Calculated properties

ωB97M-V/SMD//B3LYP-D4 with no outer waters predicts that [In(HO2)(OH)(H2O)4]⁺ in aqueous solution (octahedral, singlet, ligand bound by 1 O, protonated at O; ligand, in any protonation state: peroxide) has a Wiberg bond order from In to the ligand's O of 0.49, a Wiberg bond order from In to hydroxide of 0.60, a lowest Wiberg bond order from In to water of 0.25 and a highest Wiberg bond order from In to water of 0.27.